{"compound": "NbWV2O8", "space_group": "#35", "system": "+2.4% biaxial strain parallel to (100)", "method": "DFT-PBEsol", "average volume per atom [Å3/atom]": 10.9}
{"compound": "FeCoF4", "space_group": "#65", "system": "ε_[010] = -0.8%, uniaxial", "method": "DFT-PBE", "maximum atom-resolved spin moment [μ_B]": 3.627}
{"compound": "rock-salt strontium monotelluride", "system": "-2.4% biaxial strain parallel to (111)", "method": "DFT-PBEsol", "static relative permittivity": 11.2}
{"compound": "Si3C", "space_group": "#160", "system": "-4.5% [1-100] uniaxial strain, lateral dimensions fixed", "method": "DFT-PBE", "electronic density of states near the Fermi level (within about 0.2 eV) [states/eV per atom]": 0.209, "mean Fermi speed [10⁵ m/s]": 7.620, "strain energy Es [meV per atom]": 13.03, "σ_uniaxial (tensile > 0) [GPa]": -6.410}
{"compound": "cubic barium zirconium oxide", "method": "PW91", "remark": "doubtful", "orientationally averaged effective hole mass (harmonic average) [mₑ]": 1.267}
{"compound": "Sc2GaIn3N6", "space_group": "#8", "system": "-3% biaxial strain parallel to (100)", "method": "DFT-PBE", "theoretical minimum direct band gap [eV]": 1.452}
{"compound": "ordered Si1.5Ge0.5C", "space_group": "#156", "system": "2 GPa", "method": "DFT (LDA)", "average volume per atom [Å3/atom]": 12.6}
{"compound": "FeMn2CSn", "space_group": "#123", "method": "DFT-PBE", "remark": "doubtful", "magnetic moment per atom [μB/atom]": 0.65}
{"compound": "ScAlB2N4", "space_group": "Pm", "method": "PET-OMat-S (machine-learned potential)", "remark": "without LO-TO splitting", "highest Γ-point phonon frequency [cm^-1]": 1180}
{"compound": "NaCl-type hafnium(IV) carbide", "method": "DFT-PBE", "average volume per atom [Å3/atom]": 12.5}
{"compound": "cadmium monoxide", "system": "sheet, strained +1.2% along both in-plane axes", "method": "SevenNet-l3i5 (machine-learned potential)", "remark": "doubtful: the cell's symmetry or starting geometry may have kept it from a lower structure", "highest Γ-point phonon frequency of the simulation cell [cm^-1]": 451.4, "strain energy Es [meV per atom]": 7.109, "mean normal membrane stress (tension positive) [N/m]": -0.285}
{"compound": "PSN", "space_group": "#25", "method": "DFT-PBEsol", "mass per unit volume [g/cm³]": 7.887, "average nearest-neighbour interatomic distance [Å]": 2.038, "cell parameter a [Å]": 4.002, "unit-cell parameter b [Å]": 8.060, "unit cell dimension c [Å]": 4.232, "mean Pb-site bond distance (CN = 12) [Å]": 2.908}